We ran r2SCAN+rVV10 on a neutral Mn vacancy defect (VMn) in MnCl4 (C2/c) (30-atom supercell, Mn-rich conditions) and found that its energy of formation is 6.85 eV.